| Formula | Symmetry | System | Theory | Average nearest-neighbor distance [Å] | Slab thickness between the outermost nuclei [Å] | Shortest nearest-neighbor distance [Å] |
|---|---|---|---|---|---|---|
| LaPdAg2In4 | R-3m | (10-10) surface, 6.7 Å film | r²SCAN | 2.834 | 6.927 | 2.612 |